Calculated properties

Crystal; Symmetry; Theory; Result
Zn₃La₃Ca; Cmmm; r²SCAN; heat of formation -0.23 eV per atom
FeP₂O₇; C2/m; r²SCAN+U; effective mass of electrons 45.00 mₑ
GdY3S6; P21/m; r²SCAN; atomic volume 23.4 Å^3/atom
AlCuIrSc; F-43m; r²SCAN; DOS at EF 0.53 per eV per atom
Mg7Zn5; C2/m; r²SCAN; "optical dielectric constant (real part, 633 nm) -39; imaginary relative permittivity (2nk) at 633 nm 28"
CaNTe; P2₁/c; HSE06; calculated band gap Eg 2.38 eV
Bi₈Tl₂S₁₃; C2/m; r²SCAN+rVV10; "3p orbital population per S atom (occupied states) 4.7; occupied S 3p band center relative to the valence band maximum -2.29 eV"
Al₁₀Mn₂Ca; Cmcm; r²SCAN; "Ca 3d contribution to N(EF) in states per eV per Ca atom 0.33; Mn 3d contribution to N(EF) in states per eV per Mn atom 0.82; Al 3p contribution to N(EF) in states per eV per Al atom 0.22"